Task: estimate the DFT-r2SCAN result for NaSc2Se3 (space group P-3m1).
Answer: rigidity modulus 37 GPa and modulus of elasticity in tension 91 GPa

Task: estimate the r²SCAN+rVV10 result for Sb2O3Cl3 (space group R32).
Answer: rigidity modulus 24 GPa and modulus of elasticity in tension 62 GPa

Q: What does DFT-r2SCAN give for Al4Si3O12 (space group C2/m)?
A: The rigidity modulus is 138 GPa and the modulus of elasticity in tension is 347 GPa.

Q: What does DFT-r2SCAN give for CaB2C14 (space group Cmm2)?
A: The rigidity modulus is 86 GPa and the modulus of elasticity in tension is 201 GPa.